Crystal  Space group  System  expt.  Theory  Remark  Result
Mg2BrCl3  -  2D sheet  -  rSCAN  -  ionization energy 7.03 eV
C  -  As substituting for C in a sheet, 1 in 54  -  r²SCAN+D3(BJ)  doubtful  substitution energy 4.12 eV
epsilon-CoSi  -  (001) slab, t_film = 8.8 Å  CoSi (P213): work function 4.87 eV (polycrystal)  r2SCAN  -  work function 4.50 eV
Sb4SSeTe4  Cm, no. 8  2D sheet, 1-layer-thick film  -  PET-MAD-S 1.6+D3(BJ) (machine-learned potential)  -  formation energy -0.11 eV/atom
IrAl3  C2/m, no. 12  -  -  PBEsol  -  shortest distance between two atoms 2.583 Å
MoWSi4  Cmmm, no. 65  -  -  LDA  doubtful: it includes the strain energy of another functional's geometry  formation energy -0.51 eV/atom
In2AlPAs2  P3m1, no. 156  (11-20) slab, t_film = 4.2 Å  -  PBE  -  surface energy 0.45 J/m2
In2SeS  R3m  sheet, 2 layers  -  r²SCAN+D4  -  electron affinity 4.38 eV
alpha-V2O5  -  (010) slab, t_film = 17.4 Å  -  PET-MAD-S 1.6 (machine-learned potential)  -  surface energy 0.74 J/m2
ZnCr2O4  I41/amd, no. 141  -  -  LDA  -  largest spin moment on one atom 2.608 μB
RuNiGe2  P21, no. 4  (100) slab, t_film = 14.3 Å  -  r2SCAN  doubtful: it includes the strain energy of another functional's geometry  surface energy 1.57 J/m2
Pt  Fm-3m  (001) surface, 5.9 Å film  -  r2SCAN  -  density of states within about 0.2 eV of the Fermi level 1.654 states/eV per atom